Calculated properties

hexagonal Ni2Ge (nickel germanide) (space group #189), (10-11) surface plane, NM calculation; PBEsol; surface energy 1.64 J/m^2